- amorphous TiO2 with 4.1 OH/nm², inhibitor layer of butanethiol (bound by BuSH + OH* → C4H9S* + H2O), slab cell with a surface area of 1.46 nm²: ωB97M-V//r2SCAN+rVV10 (remark: r2SCAN+rVV10 missed its lab check on layers' densities and losses; one patch of a glass that a learned potential made; the full layer is unfavourable at 200 °C and 100 Pa) mean reaction energy of the molecules added between 2 and 2.7 per nm² 0.18 eV, mean reaction energy of the molecules added between 2.7 and 3.4 per nm² 0.57 eV
- bare Ag(111) surface, ordered monolayer of the phosphonic acid C8H19O3P (R-PO(OH)2 → RPO3H* + ½ H2, R = octyl): r2SCAN+rVV10 on rev-vdW-DF2 geometries (remark: not checked against measurements; a small difference, which magnifies errors) incremental reaction energy per added molecule (3.47 → 3.97 nm⁻², negative if exothermic) -2.5 eV, incremental reaction energy per added molecule (3.97 → 4.63 nm⁻², negative if exothermic) -1.6 eV
- amorphous HfO2 with 6.7 OH per nm², inhibitor layer of methanethiol (bound by MeSH + OH* → CH3S* + H2O), 1.19 nm² cell: HSE06-D3(BJ)//r2SCAN+rVV10 (remark: r2SCAN+rVV10 missed its lab check on layers' densities and losses; one patch of a glass that a learned potential made) mean reaction energy of the molecules added between 0 and 0.8 per nm² -0.17 eV, mean reaction energy of the molecules added between 0.8 and 1.7 per nm² -0.09 eV, mean reaction energy of the molecules added between 1.7 and 2.5 per nm² -0.21 eV, mean reaction energy of the molecules added between 2.5 and 3.3 per nm² 0.06 eV, mean reaction energy of the molecules added between 3.3 and 4.2 per nm² 0.47 eV
- Cu2O(100) with 5.6 bridging OH per 100 Å² (model for the native oxide on copper), inhibitor layer of acetic acid (bound by AcOH + OH* → C2H3O2* + H2O), slab cell with a surface area of 1.43 nm²: optB88-vdW//r2SCAN+rVV10 (remark: r2SCAN+rVV10 missed its lab check on layers' densities and losses) mean reaction energy of the molecules added between 4.2 and 4.9 per nm² -0.27 eV, mean reaction energy of the molecules added between 4.9 and 5.6 per nm² -0.20 eV
- α-quartz SiO2(0001) surface with a geminal silanol density of 9.7 nm⁻², ordered monolayer of the aminosilane C16H37NSi (O-H* + R-SiMe2(NMe2) → O-SiMe2R* + HNMe2, R = dodecyl): rev-vdW-DF2 (remark: not checked against measurements; a small difference, which magnifies errors) incremental reaction energy per added molecule (1.95 → 2.44 nm⁻², negative if exothermic) -1.1 eV, incremental reaction energy per added molecule (2.44 → 3.25 nm⁻², negative if exothermic) -0.1 eV
- bare W(110), inhibitor layer of hexamethyldisilazane (bound by SiMe3(NHSiMe3) → Si2C6H18N* + ½ H2), 1.48 nm² cell: optB88-vdW//r2SCAN+rVV10 (remark: r2SCAN+rVV10 missed its lab check on layers' densities and losses) mean reaction energy of the molecules added between 0 and 0.7 per nm² -1.28 eV, mean reaction energy of the molecules added between 0.7 and 1.3 per nm² -1.20 eV
- bare Mo(110) surface, ordered monolayer of the carboxylic acid C13H23F3O2 (R-COOH → RCOO* + ½ H2, R = 12,12,12-trifluorododecyl): r2SCAN+rVV10 on rev-vdW-DF2 geometries (remark: not checked against measurements; a small difference, which magnifies errors; at one density or more, a carboxylate has bent over, and binds through its carbon too) incremental reaction energy per added molecule (3.58 → 4.09 nm⁻², negative if exothermic) -2.7 eV, incremental reaction energy per added molecule (4.09 → 4.77 nm⁻², negative if exothermic) -3.4 eV
- bare Cu(100) surface, ordered monolayer of the phosphonic acid C8H19O3P (R-PO(OH)2 → RPO3* + H2, R = octyl): BEEF-vdW on rev-vdW-DF2 geometries (remark: not checked against measurements; a small difference, which magnifies errors) incremental reaction energy per added molecule (3.94 → 4.51 nm⁻², negative if exothermic) 1.6 eV, incremental reaction energy per added molecule (4.51 → 5.26 nm⁻², negative if exothermic) 5.3 eV
- clean Ru(0001) surface, inhibitor layer of trimethylamine (bound by NMe3 → C3H8N* + ½ H2), slab cell with a surface area of 1.57 nm²: RPBE//r2SCAN+rVV10 (remark: r2SCAN+rVV10 missed its lab check on layers' densities and losses; its electronic state is in doubt) mean reaction energy of the molecules added between 3.2 and 3.8 per nm² 2.16 eV
- pristine (001) facet of monoclinic-phase WO3, ordered monolayer of the sulfonic acid C18H38O3S (R-SO3H → RSO3* + H*, R = octadecyl, H* on a surface anion): r2SCAN+rVV10 on rev-vdW-DF2 geometries (remark: not checked against measurements; a small difference, which magnifies errors; at one density or more, protons moved, so the layer isn't quite the equation's product) incremental reaction energy per added molecule (1.84 → 3.69 nm⁻², negative if exothermic) -2.9 eV
- bare rutile SnO2(110), ordered monolayer of the phosphonic acid C18H39O3P (R-PO(OH)2 → RPO3H* + H*, R = octadecyl, H* on a surface anion): BEEF-vdW on rev-vdW-DF2 geometries (remark: not checked against measurements; sensitive to the slab's thickness; a small difference, which magnifies errors; at one density or more, not every molecule is bonded to the surface; at one density or more, protons moved, so the layer isn't quite the equation's product; at one density or more, a proton has passed between the heads, so the equation gives their average form) incremental reaction energy per added molecule (3.11 → 4.66 nm⁻², negative if exothermic) -1.5 eV
- amorphous Ta2O5 with 4.7 OH/nm², inhibitor layer of butanethiol (bound by BuSH + OH* → C4H9S* + H2O), slab cell with a surface area of 1.27 nm²: ωB97M-V//r2SCAN+rVV10 (remark: r2SCAN+rVV10 missed its lab check on layers' densities and losses; one patch of a glass that a learned potential made; the full layer is unfavourable at 200 °C and 100 Pa; the slab has a lower form) mean reaction energy of the molecules added between 2.4 and 3.1 per nm² 0.07 eV, mean reaction energy of the molecules added between 3.1 and 3.9 per nm² 0.35 eV
- bare Au(111), ordered monolayer of the phosphonic acid C6H7O3P (R-PO(OH)2 → RPO3H* + ½ H2, R = phenyl): BEEF-vdW on rev-vdW-DF2 geometries (remark: not checked against measurements; without the herringbone reconstruction; a small difference, which magnifies errors) incremental reaction energy per added molecule (3.43 → 3.92 nm⁻², negative if exothermic) 0.3 eV, incremental reaction energy per added molecule (3.92 → 4.58 nm⁻², negative if exothermic) -0.7 eV
- hydroxylated hexagonal La2O3(0001), with 10.0 OH per nm², inhibitor layer of butanethiol (bound by BuSH + OH* → C4H9S* + H2O), 1.20 nm² cell: HSE06-D3(BJ)//r2SCAN+rVV10 (remark: r2SCAN+rVV10 missed its lab check on layers' densities and losses; the slab has a lower form) mean reaction energy of the molecules added between 0 and 0.8 per nm² -0.83 eV, mean reaction energy of the molecules added between 0.8 and 1.7 per nm² -0.58 eV, mean reaction energy of the molecules added between 1.7 and 2.5 per nm² -0.50 eV, mean reaction energy of the molecules added between 2.5 and 3.3 per nm² -0.48 eV, mean reaction energy of the molecules added between 3.3 and 4.2 per nm² -0.26 eV, mean reaction energy of the molecules added between 4.2 and 5 per nm² -0.12 eV
- clean Co(0001) surface, inhibitor layer of acetylacetone (enol) (bound by Hacac → C5H7O2* + ½ H2), slab cell with a surface area of 1.47 nm²: rev-vdW-DF2//r2SCAN+rVV10 (remark: r2SCAN+rVV10 missed its lab check on layers' densities and losses) mean reaction energy of the molecules added between 0 and 0.7 per nm² -1.13 eV, mean reaction energy of the molecules added between 0.7 and 1.4 per nm² -1.09 eV, mean reaction energy of the molecules added between 1.4 and 2 per nm² -1.26 eV, mean reaction energy of the molecules added between 2 and 2.7 per nm² -0.39 eV, mean reaction energy of the molecules added between 2.7 and 3.4 per nm² 1.07 eV
- clean α-Al2O3(0001) surface, ordered monolayer of the carboxylic acid C12H22O2 (R-COOH → RCOO* + H*, R = undec-10-enyl, H* on a surface anion): BEEF-vdW on rev-vdW-DF2 geometries (remark: not checked against measurements; a small difference, which magnifies errors) incremental reaction energy per added molecule (2.56 → 3.41 nm⁻², negative if exothermic) -3.0 eV, incremental reaction energy per added molecule (3.41 → 5.11 nm⁻², negative if exothermic) -1.8 eV
- bare (100) face of TiN, inhibitor layer of butylphosphonic acid (bound by BuPO3H2 → PC4H10O3* + ½ H2), slab cell with a surface area of 1.78 nm²: optB88-vdW//r2SCAN+rVV10 (remark: r2SCAN+rVV10 missed its lab check on layers' densities and losses; its electronic state is in doubt) mean reaction energy of the molecules added between 3.9 and 4.5 per nm² -3.65 eV, mean reaction energy of the molecules added between 4.5 and 5 per nm² -3.46 eV, mean reaction energy of the molecules added between 5 and 5.6 per nm² -3.49 eV, mean reaction energy of the molecules added between 5.6 and 6.2 per nm² 6.95 eV
- silicon (100) surface, 2×1 dimer reconstruction, with one hydrogen atom on each dimer atom, inhibitor layer of butanal (bound by butanal + H* → C4H9O*), slab cell with a surface area of 1.18 nm²: optB88-vdW//r2SCAN+rVV10 (remark: r2SCAN+rVV10 missed its lab check on layers' densities and losses; this layer may not form) mean reaction energy of the molecules added between 5.1 and 5.9 per nm² -1.75 eV, mean reaction energy of the molecules added between 5.9 and 6.8 per nm² -1.44 eV
- bare C54-TiSi2(001), inhibitor layer of butanal (bound by butanal → C4H7O* + H*), 1.57 nm² cell: r2SCAN+rVV10 (remark: this method missed its lab check on layers' densities and losses; the slab has a lower form) mean reaction energy of the molecules added between 0 and 0.6 per nm² -2.01 eV, mean reaction energy of the molecules added between 0.6 and 1.3 per nm² -2.30 eV, mean reaction energy of the molecules added between 1.3 and 1.9 per nm² -1.90 eV, mean reaction energy of the molecules added between 1.9 and 2.6 per nm² -1.48 eV, mean reaction energy of the molecules added between 2.6 and 3.2 per nm² -1.45 eV, mean reaction energy of the molecules added between 3.2 and 3.8 per nm² -0.94 eV
- bare monoclinic ZrO2(-111), ordered monolayer of the carboxylic acid C11H5F17O2 (R-COOH → RCOO* + H*, R = 1H,1H,2H,2H-perfluorodecyl, H* on a surface anion): r2SCAN+rVV10 on rev-vdW-DF2 geometries (remark: not checked against measurements; a small difference, which magnifies errors) incremental reaction energy per added molecule (2.25 → 3.38 nm⁻², negative if exothermic) -2.9 eV
- clean Pt(111) surface, inhibitor layer of acetic acid (bound by AcOH → C2H3O2* + ½ H2), slab cell with a surface area of 1.67 nm²: optB88-vdW//r2SCAN+rVV10 (remark: r2SCAN+rVV10 missed its lab check on layers' densities and losses) mean reaction energy of the molecules added between 0 and 0.6 per nm² -0.34 eV, mean reaction energy of the molecules added between 0.6 and 1.2 per nm² -0.40 eV, mean reaction energy of the molecules added between 1.2 and 2.4 per nm² -0.43 eV, mean reaction energy of the molecules added between 2.4 and 3 per nm² -0.39 eV, mean reaction energy of the molecules added between 3 and 4.2 per nm² -0.37 eV, mean reaction energy of the molecules added between 4.2 and 4.8 per nm² -0.39 eV
- β-Si3N4(0001) surface terminated with 6.0 OH nm⁻² and 6.0 NH nm⁻², inhibitor layer of (dimethylamino)trimethylsilane (bound by SiMe3(NMe2) + H* → SiC3H9* + C2H7N), slab cell with a surface area of 1.50 nm²: ωB97M-V//r2SCAN+rVV10 (remark: r2SCAN+rVV10 missed its lab check on layers' densities and losses; the slab has a lower form) mean reaction energy of the molecules added between 0 and 0.7 per nm² -1.07 eV, mean reaction energy of the molecules added between 0.7 and 1.3 per nm² -1.11 eV, mean reaction energy of the molecules added between 1.3 and 2 per nm² -1.14 eV, mean reaction energy of the molecules added between 2 and 2.7 per nm² -0.24 eV
- bare Ta(110) surface, ordered monolayer of the thiol C6H6S (R-SH → RS* + ½ H2, R = phenyl): r2SCAN+rVV10 on rev-vdW-DF2 geometries (remark: not checked against measurements; a small difference, which magnifies errors) incremental reaction energy per added molecule (4.35 → 5.21 nm⁻², negative if exothermic) -2.3 eV